First-principles data

Calculations on Al2 Nb1 Ni1 in P4/mmm with r²SCAN-L (remark: doubtful: it includes the strain energy of another functional's geometry) yield a formation energy of -0.5 eV/atom.
With r²SCAN+rVV10, we obtain for Bi1 Fe1 O4 in Cmmm a volume of 12 Å³/atom.
With EAM (force field), we obtain for Ag2Cu3 in R-3m a bulk modulus of 142 GPa.
With PBEsol+DMFT, we obtain for Co1 Ge2 in C2/m a largest lasting moment of a d shell in the paramagnet of 0.101 μB, a largest instantaneous moment of a d shell of 1.370 μB and a mass enhancement of the quasiparticles of 1.225.
Calculations on the V_Ti^{×} defect (next to 2 In and 10 Ti) in In1 Ti5 in P-62m (36-atom supercell) with DFT-r2SCAN yield a density of states within about 0.4 eV of the Fermi level of 1.017 states/eV per atom.
Calculations on the Cd1 Sb2 Sn1 (110) surface in I-42d (thickness t = 13.8 Å) with SCAN+rVV10 yield an ionization energy of 4.7 eV.
With r²SCAN+D4, we obtain for the Cl_Se defect (site 3 of 4) in Cd5 Mg1 Se4 Te2 in P3m1 (site fraction 1/12) a substitution energy of 0.7 eV.
Calculations on the Hg3 S2 Se1 (11-20) surface in P3m1 (thickness t = 8.4 Å) with WC (remark: doubtful: the cells may differ in a second way, such as a distortion that only some of them made, so their differences needn't come from the stated change) yield an electron affinity of 4.4 eV.
With DFT-HSE06, we obtain for the Au1 La1 Pd1 Sn2 (100) surface in P4/nmm (thickness t = 6.9 Å) a calculated band gap of 0.0 eV.
With DFT-r2SCAN, we obtain for Co7 Pt1 in Immm a volume of 12 Å³/atom.
With HLE16, we obtain for Al1 Cu1 S1 Se1 in Cc a calculated band gap of 2.6 eV.
With HSE03, we obtain for a slab model of the (100) surface of Ag1 Ga1 Sc1 (~9 Å thick ({11-20} of the parent hexagonal lattice), outermost Ag replaced by Mg) a calculated band gap of 0.0 eV.
With HSE06+D3(BJ), we obtain for Bi substituting for Sn (site 2 of 2) in HfNbSn2S8 in P3m1 (1 in 6) a substitution energy of 1.8 eV.
With HSEsol, we obtain for the Hf1 Mo1 Zr1 (100) surface in I4mm (thickness t = 8.4 Å) a density of states within about 0.2 eV of the Fermi level of 0.883 states/eV per atom.
With HSE06+D3, we obtain for F2 O1 Pt1 in Pca2_1 a volume of 11 Å³/atom.
With BLYP, we obtain for La2IrPd in P4/mmm a density of states within about 0.2 eV of the Fermi level of 0.608 states/eV per atom and a mean Fermi velocity of 5.008 10⁵ m/s.